Simulation summary

polar Pca2₁ phase of Hf0.5Zr0.5O2 with 6.25 cat.% Gd and compensating vacancies on 1.56% of O sites, (111) film at +3% biaxial strain, one quasi-random Hf15Zr15Gd2O63 cell, lowest unconstrained path found for polarization reversal in 32 formula units; DFT (LDA) (remark: not checked against measurements); barrier height for polarization switching 10.2 meV per formula unit